crystal; symmetry; theory; remark; result
Zn2Hg4STe5; #156; Stillinger-Weber (force field); -; bulk modulus K 49 GPa
In3GaP3Sb; #160; r²SCAN+SOC; doubtful: the gap is so narrow that the bands may be inverted; harmonic average of the effective mass of holes over crystal directions 0.101 mₑ